First-principles data

| Compound | Symmetry | Case | Theory | Result |
|---|---|---|---|---|
| HfTiC2 | Pmmn | - | PBE | cell parameter a 3.183 Å; cell parameter along the b axis 4.520 Å; c lattice constant 6.355 Å; mass density 9.094 g/cc; mean NN distance 2.214 Å; shortest interatomic distance 2.187 Å |
| trigonal Nb2TaC3 | No. 164 | Ti_Nb, 1 in 8 | r²SCAN | cell parameter a 3.158 Å; c lattice constant 7.735 Å; avg. dopant–NN distance (6 neighbors) 2.216 Å; atomic volume change ΔΩ/Ω0 -0.735 % |
| InGaAl2N4 | Pm | - | PBE | cell parameter a 5.266 Å; cell parameter along the b axis 3.246 Å; c lattice constant 5.687 Å |
| LiF | Fm-3m | Pd substituting for Li, 1 in 27 | PBEsol | cell parameter a 4.065 Å; avg. dopant–NN distance (6 neighbors) 2.256 Å; atomic volume change ΔΩ/Ω0 4.312 % |